DFT results

Formula, Space group, Case, Functional, Remark, Total magnetic moment per atom [μB/atom]
orthorhombic H₄CrO₂I₂, #53, under an applied pressure of 2.5 GPa, revM06, -, 0.44
orthorhombic MnPt₃Pd, #44, -, PBEsol, not the ground state, 0.81
monoclinic MnCo₂Pt₅Ni₂, #10, -, PBEsol, -, 1.04
Ag3CuRu2, Amm2, +0.75% biaxial strain in the (001) plane, LDA, -, 0.00
orthorhombic VSTe, #24, -, SCAN+rVV10, -, 0.33
elpasolite Cs₂KCoF₆, -, -, MN15-L, -, 0.00
C14H24N2NiO15P4, C2/c, -, rVV10, -, 0.03
tetragonal Cu₄O₃, #141, -0.8% isotropic strain within the (110) plane, PBEsol, -, 0.13